Simulation summary

We ran PET-OMAD-S (machine-learned potential) on TaSiP2 in Amm2 and found that its G_VRH is 67.32 GPa, its aggregate Young's modulus Y (VRH) is 174.4 GPa, its Voigt-Reuss-Hill Poisson ratio ν_VRH is 0.295, its longitudinal wave velocity of the polycrystalline aggregate is 5.619 km/s, its polycrystalline transverse sound velocity is 3.029 km/s and its Debye temperature ΘD from the average sound velocity is 405.2 K.
When BiLaO4 in C2/c is calculated with DFT-PBEsol, the formation energy from the elements is -2.0 eV/atom.
When Sn2Zn2As3Sb in C2 (-2.4% biaxial strain in the (001) plane) is calculated with HISS, the calculated Eg^dir is 0.936 eV, the energy relative to the unstrained structure is 11.49 meV/atom and the average of the two in-plane principal stresses (tension taken as positive) is -2.955 GPa.
When Al3Cu2Rh in P4/mmm is calculated with DFT (r2SCAN), the volume is 13 Å³/atom.
We ran DFT-PBEsol on ReSrF6 in R-3 and found that its K0 is 6 GPa.
We ran MS2 on Pd2LuGe2 in I4/mmm and found that its electronic density of states near the Fermi level (within about 0.2 eV) is 0.500 states/eV per atom.
We ran DSH on Zn3MgSeTe3 in R3m and found that its calculated Eg^dir is 2.791 eV.
We ran r2SCAN+rVV10 on Al3Rh2Nb in P4/mmm and found that its formation energy from the elements is -0.9 eV/atom.
We ran HSE12 on Co2ZrCa in P4/mmm (on the lattice of CaZrIr2) and found that its electronic density of states near the Fermi level (within about 0.2 eV) is 0.545 states/eV per atom, its degree of spin polarisation around EF is -20.67 % and its largest atomic spin magnetic moment is 1.737 μB.
We ran GW (G₀W₀@r2SCAN) on Ga4C3 in R-3m and found that its calculated band gap is 1.0 eV.
When InKS in P2_1/m (+2% biaxial strain in the (001) plane) is calculated with DFT-PBEsol (remark: without LO-TO splitting), the maximum zone-center phonon frequency (no LO-TO splitting) is 223 cm^-1.
When Pt2Si3Ge in Pm is calculated with vdW-DF3-opt2, the volume is 17 Å³/atom.
We ran optB88-vdW on PbSi4C5 in I-4m2 (remark: doubtful) and found that its orientationally averaged effective hole mass (harmonic average) is 0.803 m0.
When MoCl6 in R-3 (at 8 GPa) is calculated with DFT (LDA), the volume is 18 Å³/atom.
When α-AgGaO2 in R-3m is calculated with WC, the median optical transition energy E_med is 4.876 eV.
We ran PET-OMAD-S+D3(BJ) (machine-learned potential) on In2GaAl2N5 in I-4m2 and found that its formation energy from the elements is -0.7 eV/atom.